Calculated properties

formula  space group  theory  remark  transverse wave speed cT in a polycrystalline solid [km s⁻¹]  elastic Debye temperature θD [K]
cobalt iridium germanide (Co3IrGe4)  Pm, no. 6  PET-OMat-S (machine-learned potential)  doubtful: it relaxed to a cell whose proportions differ from the given one's by over 8%  2.351  325.8